crystal  symmetry  system  theory  result
Ag2ZnSiSSe3  Cm  -2.4% biaxial strain in the (100) plane  PBEsol  ΔE vs. the undeformed cell 7.938 meV per atom; average in-plane stress (σxx + σyy)/2 (tensile > 0) -2.230 GPa
InGaPAs  R3m  biaxial ε∥ = -1.5%, (0001) plane  r2SCAN  ΔE vs. the undeformed cell 5.206 meV per atom; average in-plane stress (σxx + σyy)/2 (tensile > 0) -2.347 GPa
Ba2Sb  I4/mmm  uniaxial strain ε = -1% along [110]  r2SCAN  ΔE vs. the undeformed cell 0.541 meV per atom; uniaxial tensile stress (negative in compression) -0.420 GPa
CdZn3S4  Amm2  biaxial ε∥ = +1.6%, (001) plane  r2SCAN  ΔE vs. the undeformed cell 2.547 meV per atom; average in-plane stress (σxx + σyy)/2 (tensile > 0) 1.199 GPa